With r2SCAN+D4, we obtain for a (01-15)-oriented Bi20Se3 surface (space group No. 166) a surface energy per unit area of 0.5 J/m². Calculations on a (221)-oriented Pd2CuSb surface (space group No. 225) with DFT (r2SCAN) yield a surface energy per unit area of 1.0 J/m².